Simulation summary

| Compound | Space group | Case | Functional | Remark | m_e* [m_0] | experiment |
|---|---|---|---|---|---|---|
| orthorhombic Cs3HF2 | Immm, orthorhombic | - | SCAN | doubtful | 0.68 | - |
| trigonal Sn4SeS7 | P3m1, trigonal | - | r2SCAN+D3(BJ) | - | 0.47 | - |
| monoclinic NaLiAl2O4 | C2/m, monoclinic | - | r2SCAN meta-GGA | - | 0.45 | - |
| monoclinic Bi4SeS5 | Pm, monoclinic | - | vdW-DF-C09 | - | 0.16 | - |
| tetragonal Ba4HfSnPb2O12 | I4/mmm, tetragonal | - | DFT (PBEsol) | - | 0.21 | - |
| monoclinic Pb4MoWO10 | Cm, monoclinic | - | r2SCAN meta-GGA | - | 1.04 | - |
| rhombohedral RbKSn8P6O24 | R3, rhombohedral | - | LAK | doubtful: the result may have an error that comes from the set-up or the analysis | 1.27 | - |
| rhombohedral Bi2Te2S | R-3m, rhombohedral | freestanding sheet, number of layers: 2 | PBEsol+D3(BJ) | - | 0.08 | - |
| monoclinic Cd4SeS2Te | Pm, monoclinic | - | mBJ | - | 0.20 | - |
| Rb2Au2I3Cl3 | P1 | - | r2SCAN meta-GGA | - | 0.15 | - |
| AlSb | F-43m | - | DFT (PBEsol) | - | 0.33 | electron mass 0.39 m_e (300 K) |
| rhombohedral Ga3P3H2 | R3m, rhombohedral | - | r2SCAN+D3(BJ) | - | 0.21 | - |